Simulation summary

According to r2SCAN, Li3AuO3 (space group P42/mnm, no. 136) (300 K) has a lattice thermal conductivity (a) of 7.1 W/(m K), a lattice thermal conductivity (b) of 7.1 W/(m K) and a lattice thermal conductivity (c) of 5.2 W/(m K).
At the r2SCAN level, Ca6GaN5 (space group P63/mcm, no. 193) shows a theoretical band gap of 1.07 eV.
At the r2SCAN level, Ho3PON4 (space group I4/mcm) (remark: 4f levels left out) shows a theoretical band gap of 2.05 eV.
According to r2SCAN, Ca5Ge3O11 (space group P-1, no. 2) has a strongest infrared line of 702 cm-1, a strongest infrared line's intensity of 1127 km/mol, a total infrared intensity of 11135 km/mol and a highest polar longitudinal frequency of 849 cm-1.
At the r2SCAN+U and HSE06 level, MnSnF4 (space group P-1, no. 2) shows an electronic permittivity of 2.93, a refractive index of 1.71, a birefringence of 0.072, a reflectance below the gap of 0.069, an electronic polarisability of 8.19 Å³ per formula unit and a highest polar longitudinal frequency of 497 cm-1.
At the HSE06+SOC level, holes in In3AlP4 (space group P-43m) shows a highest power factor over relaxation time (300 K) of 17 ×10¹⁰ W/(m K² s), a highest power factor over relaxation time (600 K) of 48 ×10¹⁰ W/(m K² s) and a highest power factor over relaxation time (900 K) of 85 ×10¹⁰ W/(m K² s).
According to r2SCAN+U, CaTi2O4 (space group Cmcm, no. 63) (600 K) has a lattice thermal conductivity (a) of 6.7 W/(m K), a lattice thermal conductivity (b) of 5.4 W/(m K) and a lattice thermal conductivity (c) of 5.2 W/(m K).
At the r2SCAN level, MgAg4Al (space group Amm2, no. 38) shows a highest phonon energy of 31 meV.
At the r2SCAN+SOC level, electrons in CuIn4SbS8 (space group R3m, no. 160) (remark: The undoped crystal's own electrons and holes change the coefficient by 10 μV/K or more up to 10¹⁹ per cm³ at 300 K, up to 10¹⁹ at 600 K and up to 10²⁰ at 900 K, and the second set's often at heavier doping and lower temperature too. Those values hang on the gap, and on giving electrons and holes the same relaxation time. r2SCAN usually makes a gap too narrow. HSE06 gives these bands a gap of 0.36 eV) shows a Seebeck coefficient at 600 K (doping 1e+18 per cm³) of -42 μV/K, a Seebeck coefficient at 600 K (doping 1e+19 per cm³) of -54 μV/K and a Seebeck coefficient at 600 K (doping 1e+20 per cm³) of -62 μV/K.
According to PBEsol+SOC, LuV6Sn6 (space group P6/mmm, no. 191) has a superconducting temperature at other mu star (0.10) of 0.00 K and a superconducting temperature at other mu star (0.16) of 0.00 K.
At the r2SCAN level, K2Zr(BO3)2 (space group R-3m, no. 166) shows a rms displacement along one axis at 298 K (K) of 0.112 Å, a rms displacement along one axis at 298 K (Zr) of 0.074 Å, a rms displacement along one axis at 298 K (B) of 0.081 Å and a rms displacement along one axis at 298 K (O) of 0.105 Å.
At the r2SCAN level, SrSnSi3O9 (space group P-6c2, no. 188) shows a vibrational free energy (50 K) of 89 meV/atom, a vibrational free energy (100 K) of 88 meV/atom, a vibrational free energy (200 K) of 80 meV/atom, a vibrational free energy (298 K) of 66 meV/atom, a vibrational free energy (600 K) of -8 meV/atom and a vibrational free energy (1000 K) of -158 meV/atom.
According to r2SCAN+U, MgCoGaO4 (space group P4122, no. 91) (600 K) has a lattice thermal conductivity within one 100 nm grain (a) of 11 W/(m K), a lattice thermal conductivity within one 100 nm grain (b) of 11 W/(m K) and a lattice thermal conductivity within one 100 nm grain (c) of 12 W/(m K).
At the HSE06+SOC level, electrons in TlLuS2 (space group R-3m) shows a Seebeck coefficient at 600 K (doping 1e+18 per cm³) of -646 μV/K, a Seebeck coefficient at 600 K (doping 1e+19 per cm³) of -448 μV/K, a Seebeck coefficient at 600 K (doping 1e+20 per cm³) of -254 μV/K and a Seebeck coefficient at 600 K (doping 1e+21 per cm³) of -91 μV/K.
According to r2SCAN+U, LaNiB3O7 (space group Cmme, no. 67) (600 K) has a median free path (heat carriers) of 7.7 nm, a median speed (heat carriers) of 3.7 km/s and a median lifetime (heat carriers) of 3.2 ps.
According to r2SCAN, LaBiV2O8 (space group I-4m2, no. 119) has an isochoric specific heat at 298 K of 0.396 J/(g K).